Computed values

According to DD-r2SCANH, ZrSn2S3Se3 in P3m1 (+1% biaxial strain in the (0001) plane) has a calculated band-gap energy of 1.57 eV.

According to HSE06 hybrid DFT, YVO4 in P4/nbm (remark: doubtful: it includes the strain energy of another functional's geometry) has a total-energy difference E − E_I41/amd of 102.6 meV atom⁻¹.

At the PBEsol+SOC level, AlCoRu in Cmcm shows a calculated band-gap energy of 0.00 eV.

At the mTASK level, MgTiGa2 in P4/mmm (+0.8% uniaxial strain along [001]) shows an electronic density of states near the Fermi level (within about 0.2 eV) of 0.321 states/eV per atom and an average Fermi velocity of 5.949 10⁵ m/s.

At the r2SCAN meta-GGA level, Au2ZnSiS2Te2 in C2 shows a formation energy from the elements of -0.28 eV/atom.

According to WC, Ag$_{3}$Ni$_{5}$ in Cmmm has a magnetic moment of 0.28 Bohr magnetons per atom.

According to HSEsol, AgLaSeS in P3m1 has a minimum optical phonon frequency ω$_{min}$ at the Γ point (imaginary modes negative) of 12.46 cm^-1.

According to HSE06 hybrid DFT, iridium monoboride in Cmcm has an electronic density of states near the Fermi level (within about 0.2 eV) of 0.133 states/eV per atom.

According to r2SCAN meta-GGA, AlNiCuHf in P6$_{3}$mc has a ρ$_{calc}$ of 9.333 g cm⁻³, an average nearest-neighbor distance ⟨d$_{NN}$⟩ of 2.512 Å, a lattice constant a of 4.123 Å, a c-axis lattice parameter of 7.921 Å and a Cu-site bond length averaged over the 11 nearest neighbours of 2.649 Å.

According to DFT-LDA, PdNi$_{2}$Si$_{2}$ in P4/mbm has a formation energy from the elements of -0.62 eV/atom.

At the TM level, Sc2PdAu in Fm-3m shows a mean atomic volume of 18.5 Å3/atom.

According to mBEEF, Sc$_{2}$LiNaTe$_{4}$ in I-4 has a m$_{e}$* of 1.63 m_0.